Computed values

Ba₂Ga₃Si (Amm2, No. 38) | r2SCAN+SOC | electronic density of states near the Fermi level (within about 0.4 eV) 0.521 states/eV per atom
LiCu₃ (Pm3̄m, No. 221) | TM | electronic density of states near the Fermi level (within about 0.4 eV) 0.299 states/eV per atom
ScAgAl (Amm2, No. 38) | HSE06 | electronic density of states near the Fermi level (within about 0.4 eV) 0.521 states/eV per atom
CaYIr₂Al (C2, No. 5) | PBEsol+SOC | electronic density of states near the Fermi level (within about 0.4 eV) 0.511 states/eV per atom
Ir₂PdZn₃ (P4/mmm, No. 123) | PBEsol | electronic density of states near the Fermi level (within about 0.4 eV) 0.561 states/eV per atom | highest Γ-point phonon frequency of the simulation cell 242.6 1/cm
ordered TaWS₃.₅Se₀.₅ (P3m1, No. 156) | OFR2 | electronic density of states near the Fermi level (within about 0.4 eV) 0.438 states/eV per atom
NbAu (P4/mmm, No. 123) | PBEsol | electronic density of states near the Fermi level (within about 0.4 eV) 0.867 states/eV per atom
Co₄Ni₆CuAg (I4/mmm, No. 139) | PBEsol | electronic density of states near the Fermi level (within about 0.4 eV) 1.038 states/eV per atom | spin polarisation near the Fermi level -63.40 % | shear modulus (VRH average) 97.61 GPa | polycrystalline Young's modulus (Hill) 253.7 GPa | highest Γ-point phonon frequency of the simulation cell 288.7 1/cm | maximum atom-resolved spin moment 1.727 μ_B
ordered SnS₁.₅Te₀.₂₅Se₀.₂₅ (Cm, No. 8) | optB86b-vdW | electronic density of states near the Fermi level (within about 0.4 eV) 0.102 states/eV per atom
Y3ZnHgIn (I4/mmm) | LDA | electronic density of states near the Fermi level (within about 0.4 eV) 0.816 states/eV per atom
CaPdRuGe₂ (I4̄m2, No. 119) | AM05 | electronic density of states near the Fermi level (within about 0.4 eV) 0.424 states/eV per atom
Mn₂Pb (P6₃/mmc, No. 194) | r2SCAN | electronic density of states near the Fermi level (within about 0.4 eV) 0.738 states/eV per atom | spin polarisation near the Fermi level -60.50 % | maximum atom-resolved spin moment 4.034 μ_B
ordered NiSn₀.₅Ge₁.₅ (Pn3̄m, No. 224) | AM05 (remark: doubtful) | electronic density of states near the Fermi level (within about 0.4 eV) 0.365 states/eV per atom
Zr₆Al₂GaC₃ (C2/m, No. 12) | HSE06 | electronic density of states near the Fermi level (within about 0.4 eV) 0.277 states/eV per atom
ordered GeS₁.₇₅Te₀.₂₅ (Pm, No. 6), lattice fixed to that of Hf₄S₇Te | HSE06+D3(BJ) | electronic density of states near the Fermi level (within about 0.4 eV) 0.118 states/eV per atom
YSi (P2₁/m, No. 11) | LDA | electronic density of states near the Fermi level (within about 0.4 eV) 0.569 states/eV per atom